According to RPBE, the (42-63) twin in WC-type TaN (remark: not checked against measurements; a lower structure may exist) has a grain boundary energy of 2.737 J/m².

According to r2SCAN+rVV10, butanal adsorbed on TiN(111), with a full layer of NH in the places of the next N (coverage 1.08 per nm², intact) (remark: not checked against measurements; an idealized termination) has an adsorption energy (negative if bound) of -0.51 eV.

According to HSE06-D3(BJ)//r2SCAN+rVV10 with a CCSD(T) cluster correction, the reaction PH3(g) → PH2* + H* (dissociative adsorption) at the two atoms of one dimer (bare Si and bare Si) on otherwise Cl-passivated Si(001)-2×1 surface (2.36 nm² cell) (remark: not checked against measurements) has an adsorption energy before reaction (negative if bound) of -1.46 eV and a reaction energy (from the separated reactants to the product) of -2.54 eV.

At the RPBE ΔSCF on r2SCAN+rVV10 geometries level, a Cl atom (bonded to Si of the surface) of reacted WOCl4 (split into Cl3OW (on Ni and Si) and Cl (on Si)) on bare NiSi(010), in the setting Pnma, whose b is the shortest axis (coverage 0.89 per nm²) (remark: not checked against measurements; the thin slab distorts; the surface is metastable, as it has a lower form; other products may be lower) shows a core-level Cl 2p3/2 binding-energy shift (relative to Cl bonded to W in gaseous WOCl4, after adding the adsorbate-free surface's work function) of -2.90 eV.

According to r2SCAN+rVV10, the reaction [C4H9S]* + Hf(NMe2)4 → NMe2* + [C4H9S]Hf(NMe2)3* (Hf(NMe2)4 = tetrakis(dimethylamido)hafnium) at a full inhibitor layer of diethyl sulfide (bound by Et2S → C4H9S* + ½ H2; 2.7 per nm²), less one molecule per cell, on bare Cu(111) (1.48 nm² cell) has a Bader charge of the reacting Cu atom at the transition state of 0.20 e, a Bader charge of the reacting S atom at the transition state of -0.23 e, a Bader charge of the reacting Hf atom at the transition state of 2.32 e and a Bader charge of the reacting N atom at the transition state of -1.14 e.

At the scalar-relativistic MP2 level, the argon–tungsten neutral-atom pair in isolation (lowest electronic state found, relative to the separate atoms) (remark: not checked against measurements) shows an interaction energy (0.4 Å apart) of 3562.7 eV, an interaction energy (0.45 Å apart) of 2501.3 eV, an interaction energy (0.5 Å apart) of 1792.3 eV, an interaction energy (0.6 Å apart) of 987.9 eV, an interaction energy (0.7 Å apart) of 584.9 eV and an interaction energy (0.8 Å apart) of 356.0 eV.

According to harmonic transition-state theory on optB88-vdW//rev-vdW-DF2, the reaction Co(EtCp)2* → Co(EtCp)* + (EtCp)* on Si-terminated CoSi2(111) (remark: the same calculation in rev-vdW-DF2 missed its lab check on barriers; the saddle is mainly another motion than the bond's breaking) has a log10 of the forward rate constant in s⁻¹ (200 °C) of -6.9, a log10 of the forward rate constant in s⁻¹ (300 °C) of -3.3, a log10 of the forward rate constant in s⁻¹ (400 °C) of -0.7, a log10 of the backward rate constant in s⁻¹ (300 °C, per site at unit coverages) of -13.2 and a log10 of the reaction probability per collision from the gas (300 °C) of -6.5.

At the ωB97X-D3(BJ) level, gaseous ZrCl(NMe2)2 (name: chlorobis(dimethylamido)zirconium) shows a Zr-Cl distance of 2.392 Å, a Zr-N distance (center to ligand) of 2.017 Å, a Cl-Zr-N angle of 120 degrees and a N-Zr-N angle of 120 degrees.

At the LAK on r2SCAN geometries level, an In atom (neighbours O at 2.06, 2.10, 2.11, 2.15 and 2.41 Å; nearest metal In at 3.09 Å; 2.15 Å from the defect) at an O vacancy (charge +1; the missing O was bonded to 3 In; nearest metals In at 2.1 Å, In at 2.3 Å, In at 2.5 Å, Ga at 3.2 Å and Zn at 3.6 Å) in amorphous InGaZnO4 of low density (4.75 g/cm³) (remark: not checked against measurements; a learned potential made the glass; it may ionize in a larger cell; the isotropic part lacks core polarization; this form is never the stable one in HSE06) shows an isotropic ¹¹⁵In hyperfine coupling of 677 MHz, a principal ¹¹⁵In hyperfine value (smallest in size) of 663 MHz, a principal ¹¹⁵In hyperfine value (middle in size) of 664 MHz and a principal ¹¹⁵In hyperfine value (largest in size) of 704 MHz.

At the BEEF-vdW on rev-vdW-DF2 geometries level, an ordered monolayer of the thiol C8H18S (R-SH → RS* + ½ H2, R = octyl) on pristine Ir(111) (4.49 molecules per nm², 2 per cell) (remark: not checked against measurements; a thicker slab probably binds a little more strongly) shows a reaction energy per molecule (from the uncoated surface and the gas, negative if favourable) of -1.80 eV.

According to r2SCAN+rVV10, Ta(NtBu)(NEt2)3 adsorbed on fluorinated wurtzite ZnO(10-10), with 11.9 F per nm² (coverage 0.50 per nm², intact) (remark: the surface is metastable, as it has a lower form; a bond of the surface opens) has a shortest bond from adsorbate Ta to surface F of 2.19 Å, a shortest bond from adsorbate N to surface Zn of 1.95 Å, a largest change in Ta-N bond length on adsorption of 0.248 Å, a largest change in C-N bond length on adsorption of 0.040 Å and a largest change in C-H bond length on adsorption of 0.011 Å.

According to r2SCAN meta-GGA, a freestanding 1.71 nm thick membrane with (0001) surface orientation, made of Ru (P6₃/mmc) (8 atomic layers, 300 K, current along [11-20]) (remark: not checked against measurements) has a ballistic conductance per width of 33.3 G₀/nm, a ballistic conductance per cross-sectional area of 1.51 ×10¹⁵ S/m², a ratio to the bulk's ballistic conductance per area of 1.04 and a ratio to the bulk's conductivity (at the same constant relaxation time) of 0.893.

According to r2SCAN+rVV10, a coherent epitaxial Ti film on Ta(100) has a biaxial misfit strain (positive if stretched) (against bcc (100) at the same volume per atom) of 1.3 %.

At the r2SCAN meta-GGA level, a freestanding 1.2 nm thick membrane with (100) surface orientation, made of Al (Fm-3m) (6 atomic layers) shows a density of states at the Fermi level of 0.368 states/(eV atom).

According to PBE0-D3(BJ)//ωB97X-D3(BJ), the gas-phase dissociative ionization e⁻ + AlF3(PMe3) → AlF3⁺ + PMe3 + 2 e⁻ (remark: not checked against measurements) has a thermochemical threshold energy at 0 K of 15.60 eV.

According to rev-vdW-DF2, the reaction NHN* → N2* + H* on Hf/N-terminated HfN(100) (remark: not checked against measurements; the program warned about an electronic state) has a reaction energy (each species adsorbed separately) of -0.25 eV.